Simulation summary

compound & case & functional & remark & energy difference ΔE relative to the bulk tetragonal rutile (P42/mnm) phase [meV per cation] & total energy of the uncleaved crystal relative to that of bulk rutile (space group P42/mnm) [meV per cation] \\
\hline
unsupported (210) thin film of brookite-phase TiO$_2$ with 5 cation layers & pristine surface, indexed using lattice parameters 9.2, 5.4 and 5.1 Å & one-shot HSE06 on r2SCAN+rVV10 orbitals and geometries & not checked against measurements; these methods wrongly put other TiO2 phases below rutile & 135.1 & -42.7 \\